When hexagonal AgPd5Sc3 (space group P63/mcm) is calculated with r2SCAN, the reflectance at a wavelength of 450 nm is 44 %, the reflectance at a wavelength of 550 nm is 41 %, the reflectance at a wavelength of 633 nm is 41 % and the reflectance at a wavelength of 650 nm is 41 %.